| Formula | Symmetry | Functional | Result |
|---|---|---|---|
| In3AlP2As2 | Cm | PBEsol | atomic volume 25 Å^3/atom |
| orthorhombic ScSF | Pmmn, no. 59 | G0W0+BSE | Eb^exc of the direct-exciton ground state 0.663 eV; refractive index n at 589 nm with electron-hole interaction 2.207 |